Calculated properties

SrCa2Mg3O6 (#12) by HSE => ΔH_mix relative to SrCa5O6 (C2/m) and SrMg5O6 (C2/m) 60.62 meV per atom